First-principles data

Within r2SCAN ΔSCF, the Hf$_{Al}$–Si$_{Al}$ center in alpha-Al$_2$O$_3$ (charge -2, atom: Hf with 6 O at 1.98 to 2.24 Å, part of the defect) (remark: such values missed their lab check, which had only other elements; the frozen core may make Hf's shifts 10 to 20% too large) is found to have an initial-state Hf 4f binding-energy shift with respect to the Hf_Al defect with charge +1 of -2.62 eV.

Within PBEsol ΔSCF on HSE06 geometries, a Hf atom (bonded to 5 O at 1.94 to 2.35 Å; 1.9 Å from the defect's centre; 1.3 Å into the monoclinic HfO2 from the interface) at an O vacancy (charge -1; spin moment 1 μB; 2.5 Å into the monoclinic HfO2 from the interface) in a stack of layer of (001)-oriented m-HfO$_2$ with an amorphous SiO$_2$ underlayer (remark: atoms' shifts narrowly missed their lab check; one small model of the interface; the frozen core made Hf's shifts 21% too large in test molecules) is found to have an initial-state component of the Hf 4f CLS vs. the same atom in the defect-free cell of -0.74 eV and a core-hole screening contribution to the Hf 4f shift with respect to the same atom in the absence of the defect of -0.74 eV.

A Hf atom (bonded to 6 O at 2.04 to 2.24 Å; 3.4 Å from the defect's centre; at the interface) at an O vacancy with added N (charge +3; spin moment 2 μB; 0.1 Å into the amorphous HfO2 from the interface) in a stack of a-HfO$_2$ on a-InGa$_3$Zn$_2$O$_8$ was studied in PBEsol ΔSCF on HSE06 geometries (remark: atoms' shifts narrowly missed their lab check; one small model of the interface; includes a wider rearrangement of the stack; atoms move off their sites; the frozen core made Hf's shifts 21% too large in test molecules), where its initial-state component of the Hf 4f CLS vs. the same atom in the defect-free cell equals 0.77 eV and its core-hole screening contribution to the Hf 4f shift with respect to the same atom in the absence of the defect equals -0.05 eV.